DFT results

Calculations on magnesium replacing aluminum at a Σ5 (310)[001] symmetrical tilt boundary in CsCl-structured RuAl (1.18 solute atoms/nm²) with DFT-r2SCAN (remark: not checked against measurements) yield a most-stable-site segregation energy, bulk RuAl same-site reference, negative when bound of -1.07 eV.